{"compound": "HgCd2Se2S", "space_group": "Imm2", "method": "r2SCAN+rVV10", "enthalpy of formation [eV per atom]": -0.6}
{"compound": "Gd₃O₃Sb", "space_group": "C2/m, monoclinic", "method": "DFT-r2SCAN", "enthalpy of formation [eV per atom]": -3.0}